Calculations on orthorhombic CsAuS [No. 63] with G0W0 with spin-orbit coupling yield a theoretical bandgap of 3.3 eV.
Calculations on CaF2·5H2O [P1] with an optimally tuned hybrid yield a theoretical bandgap of 10.7 eV.